{"formula": "SnGeO2", "sg": "Cmc21", "xc": "TASK", "hole mass (harmonic mean over directions) [m_e]": 0.928}
{"formula": "monoclinic AgHgBiS3", "sg": "Cc, no. 9", "xc": "AM05", "hole mass (harmonic mean over directions) [m_e]": 0.769}
{"formula": "orthorhombic NaIO2Br2", "sg": "Cmcm, no. 63", "xc": "LAK", "remark": "doubtful", "hole mass (harmonic mean over directions) [m_e]": 1.979}
{"formula": "monoclinic YLuSi2O7", "sg": "C2, no. 5", "xc": "DFT-PBE", "remark": "doubtful", "hole mass (harmonic mean over directions) [m_e]": 2.700}
{"formula": "tetragonal zinc difluoride", "case": "+1.6% uniaxial deformation along [100]", "xc": "DFT-PBEsol", "remark": "doubtful", "hole mass (harmonic mean over directions) [m_e]": 3.035}
{"formula": "monoclinic Ba2SrTi3O9", "sg": "Cm, no. 8", "case": "+0.5% equibiaxial strain in (001)", "xc": "DFT-r2SCAN", "remark": "doubtful", "hole mass (harmonic mean over directions) [m_e]": 1.230}
{"formula": "tetragonal AlInGa6As8", "sg": "I-42m, no. 121", "case": "uniaxial ε_[100] = +1%, ε⊥ = 0", "xc": "DFT (LDA)", "hole mass (harmonic mean over directions) [m_e]": 0.075, "energy relative to the unstrained cell [meV/atom]": 0.691, "uniaxial stress, positive in tension [GPa]": 1.088}
{"formula": "orthorhombic BaPbSn2O6", "sg": "Amm2, no. 38", "xc": "DFT-PBE", "hole mass (harmonic mean over directions) [m_e]": 1.579}
{"formula": "orthorhombic stannous oxide", "sg": "Cmce, no. 64", "xc": "r²SCAN+rVV10", "hole mass (harmonic mean over directions) [m_e]": 0.729}
{"formula": "LaLuIn2O6", "sg": "R32", "xc": "DFT-PBEsol", "remark": "doubtful", "hole mass (harmonic mean over directions) [m_e]": 1.282}
{"formula": "Hf3ZrSe8", "case": "isolated sheet, uniaxially strained by +3% along a shortest lattice vector", "xc": "DFT-PBE", "hole mass (harmonic mean over directions) [m_e]": 0.179, "energy relative to the unstrained cell [meV/atom]": 6.963, "uniaxial stress, positive in tension [N/m]": 1.799}
{"formula": "monoclinic Li2PbO2", "sg": "C2/c, no. 15", "xc": "DFT-r2SCAN", "remark": "doubtful", "hole mass (harmonic mean over directions) [m_e]": 1.597}